DFT results

m-hafnium dioxide, Hf-site W, net magnetization 2 μB (q = -2), 1 μB (q = -3), metastable geometry for q = -2 | HSE06 (remark: one charge is never the lowest (negative U); the same atoms are lower as another defect; the carrier changes its orbital on the way; one vibration describes it poorly; such barriers missed their lab check, and real ones can be far lower) | classical electron capture barrier at charge -2 from the configuration coordinate diagram 0.47 eV
beta-silicon nitride, Si-site Sc, total magnetic moment 1 μB for q = 0 and 0 μB for q = -1 | r2SCAN (remark: from an extrapolated curve; such barriers missed their lab check, and real ones can be far lower) | E<sub>b</sub>,p (classical, CC diagram, q = -1 before capture) 0.04 eV | hole capture barrier from Marcus theory (initial charge state -1) 0.05 eV